## the reaction Rh(CF3C(O)CC(CF3)O)(CO)2* → Rh(CO)2* + CF3C(O)CC(CF3)O* on Rh(100)
harmonic transition-state theory on optB88-vdW//rev-vdW-DF2 results
remark: the same calculation in rev-vdW-DF2 missed its lab check on barriers; only an estimate, as no saddle converged
log10 of the forward rate constant in s⁻¹ (200 °C): 7.1
log10 of the forward rate constant in s⁻¹ (300 °C): 8.1
log10 of the forward rate constant in s⁻¹ (400 °C): 8.8
log10 of the backward rate constant in s⁻¹ (300 °C, per site at unit coverages): 3.7

## amorphous ternary oxide containing indium and zinc in a mole ratio of 1 to 2, In atom (bonded to 6 O at 2.06 to 2.36 Å), quenched structure 5, no defects
HSE06 on r2SCAN geometries results
remark: such values missed their lab check, which had only other elements; a learned potential made the glass; the sign means little, as η is near 1
quadrupole coupling C_Q of ¹¹⁵In: 171 MHz

## amorphous Ga-Zn oxide (Ga:Zn = 1:2), O atom (bonded to 1 Ga and 3 Zn at 1.85 to 2.07 Å), defect-free, quenched sample 4
r²SCAN results
remark: such values missed their lab check; a learned potential made the glass
quadrupole coupling C_Q of ¹⁷O: 2.58 MHz
field-gradient asymmetry η: 0.85

## MgO (space group Fm-3m), Cr migration by the interstitial mechanism, path: the lowest for long-range travel, charge +1
HSE results
remark: the supercell may bias an open shell's anisotropy; not checked against measurements
slope of the migration barrier with tensile biaxial strain in the (001) plane (minimum over orientations): -294 meV/%
slope of the migration barrier with tensile biaxial strain in the (001) plane (maximum over orientations): 135 meV/%
slope of the migration barrier with tensile strain under uniaxial stress along [110] (minimum over orientations): -170 meV/%
slope of the migration barrier with tensile strain under uniaxial stress along [110] (maximum over orientations): 64 meV/%

## elemental silicon-I, Ge<sub>Si</sub>–Cu<sub>i</sub> complex, spin state with total moment 0 μB for defect charge +1 and 1 μB for defect charge 0
r²SCAN results
remark: depends on the cell's size
mass-weighted displacement ΔQ between the charge states (+1/0): 0.25 amu^½ Å
largest displacement of an atom between the charge states (+1/0): 0.01 Å

## gas-phase dissociative electron attachment e⁻ + Ti(NHMe)(NMe2)3 → Ti(NHMe)(NMe2)2 + NMe2⁻
B2GP-PLYP-D3(BJ)//ωB97X-D3(BJ) results
remark: not checked against measurements
thermochemical threshold energy at 0 K: 3.13 eV

## In-Ga-Zn oxide (amorphous, 1:3:2 metal atomic ratio), O atom (bonded to 1 In and 2 Ga; to 2 In and 2 Ga without the defect; 2.58 Å from the defect) at an O vacancy (charge +2; the missing O was bonded to 1 In, 2 Ga and 1 Zn; nearest metals In at 2.0 Å, Ga at 2.3 Å, Zn at 2.4 Å, Ga at 2.4 Å and In at 2.7 Å)
r²SCAN results
remark: such values missed their lab check; a learned potential made the glass; includes a lasting rearrangement of the glass
quadrupole coupling C_Q of ¹⁷O: -3.60 MHz
field-gradient asymmetry η: 0.85

## adsorbed atomic Cl on Si-terminated TaSi<sub>2</sub>(10-12) precovered with 15.7 × 10¹⁴ F atoms/cm², surface cell area 1.53 nm²
rev-vdW-DF2 results
remark: the surface itself rearranges; the layer rearranges into a lower form than its reference; the search may have missed a lower arrangement of the layer; may include a further rebuilding of the surface
shortest bond from adsorbate Cl to surface Si: 2.10 Å

## tantalum metal (space group Im-3m), Hf_Ta at a ⟨100⟩-type edge dislocation, Burgers vector b = ⟨100⟩, ξ = ⟨011⟩, glide on (011), linear defect density of 1 per 9.3 Å
GGA-PBEsol results
remark: the same calculation in r2SCAN missed its lab check
binding energy to the dislocation (positive if they attract): 1.06 eV

## 2H-phase WSe<sub>2</sub> (P63/mmc) with 2.08% Br-for-Se substitution (dopant concentration 6.7×10²⁰ cm⁻³), ordered uncharged dopants in a bulk layered crystal, r2SCAN+rVV10-optimized lattice of the undoped material, spin-orbit effects ignored
TASK on r2SCAN+rVV10 geometries results
remark: not checked against measurements; the sampled k-points may miss some valleys
Fermi level above the conduction band edge (undoped host with as many electrons in jellium): 0.131 eV

## β-Ga2O3 (space group C2/m), Pd on Ga's site, charge 0, spin 1/2, on the Ga site with 6 O at a mean 2.00 Å, about C1 symmetry, nucleus: O with 2 Ga at 1.81 to 1.89 Å and 1 Pd at 2.17 Å, 2.17 Å from the atom with the most spin
DD-PBE0 on HSE06 geometries results
isotropic ¹⁷O hyperfine coupling a: -91.0 MHz
axial ¹⁷O hyperfine coupling b (A∥ = a + 2b): -26.1 MHz
quadrupole coupling eQVzz/h of ¹⁷O: 5.00 MHz
net spin on the atom (in its Voronoi cell): 0.156 electrons

## am-InGaZnO<sub>4</sub> with a surface OH concentration of 6.9 per nm², C atom (bonded to H and 2 C; C-C 1.38 to 1.45 Å) of intact adsorbed Pt(MeCp)Me3, surface coverage 0.86 nm⁻²
r2SCAN on r2SCAN+rVV10 geometries results
remark: one small patch, and a learned potential made the glass; the surface is metastable, as it has a lower form; partly dissociated, with a bond stretched by over 18%; a bond of the surface opens
Bader charge of C (ground state): -0.14 e
Bader charge of C (with the core hole, counting its charge): -1.26 e
adsorbate's gain of Bader electrons with the core hole (which overstates the charge transfer): 0.16

## In-Ga-Zn oxide (amorphous, 1:3:6 metal atomic ratio), O atom (bonded to 2 Ga and 2 Zn; 3.18 Å from the defect) at an O vacancy holding two H (charge +2; as one H on metal and a hydroxyl; the missing O was bonded to 2 Ga and 1 Zn; nearest metals Ga at 1.8 Å, Ga at 1.9 Å, Zn at 2.6 Å, Zn at 3.2 Å and Ga at 3.4 Å)
r²SCAN results
remark: not checked against measurements; a learned potential made the glass; without the cell's charged background, about 0.2 eV higher per unit of positive charge; with the core hole its sign may differ
initial-state O 1s binding-energy shift (relative to its element's mean in the defect-free film): 1.48 eV
initial-state O 1s binding-energy shift (relative to the same atom without the defect): 0.33 eV

## the aqueous cleavage of the Ge-O bond of Ge(OH)3-OGe(OH)3 (a cluster model of GeO2) by H3PO4, 3 further explicit waters, etchant at 1 mol/L, an alternative to the lowest path found, associative path
r2SCAN-D4/SMD//B3LYP-D4 results
remark: this method missed its lab check
Gibbs energy barrier at 25 °C (largest rise from the reactants or any minimum reached first): 27.9 kJ/mol

## interstitial O near the interface of SiO2 on Si0.5Ge0.5(001) strained to Si, 3.7 Å into the amorphous SiO2 from interface 2, bonded to 1 O + 1 Si at charge 0, bonded to 2 Si at charge -2
HSE results
remark: one site in one model; its depth differs with its charge
net spin moment (charge state -2): 0.00 μB
length of the O atom's shortest bond, to Si (charge state -2): 1.617 Å
intrinsic atomic orbital (IAO) charge of the O atom (charge state -2): -0.94 e

## the aqueous cleavage of the In-P bond of In(OH)2(H2O)-PH2 (a cluster model of InP) by OH⁻, 3 further explicit waters, etchant at 1 mol/L, hydrolysis
DLPNO-CCSD(T)/CBS//B3LYP-D4 plus ωB97M-V/SMD solvation results
remark: this method missed its lab check; includes the metal's uptake of water; the metal may hold too few waters
Gibbs energy of the first transition state relative to the separated reactants (In-P breaks, 25 °C): 70.1 kJ/mol
Gibbs energy of the intermediate relative to the separated reactants (with the bond broken and no new group other than water on the metal, 25 °C): 55.2 kJ/mol